Simulation summary

rev-vdW-DF2 run on (101) surface of α-cristobalite SiO₂ with 4.9 Q³ silanols/nm², band of the O-H stretch of OH bonded to Hf (the 3rd highest in wavenumber of 3 such; one mode per cell) at the reacting site before the step Hf-O-H* + TiCl4 → Hf-O-TiCl3* + HCl (earlier: HfCl4 binds at O-H and loses Cl as HCl, then H2O replaces the grafted group's Cl with OH, releasing HCl (three times)), A_cell = 1.6 nm² finished: average length of the stretching bonds = 0.973 angstrom
r2SCAN+rVV10 run on bare Mo(110), band of the symmetric Mo-O stretch of O bonded to three Mo (one mode per cell) at the reacting site after the step OMe* → O* + CH3* (earlier: OMe is adsorbed alone), 1.1 nm² cell (remark: the product may have lower forms) finished: average length of the stretching bonds = 2.055 angstrom, bond-projected interatomic force constant in Cartesian coordinates = 7.9 eV/Å²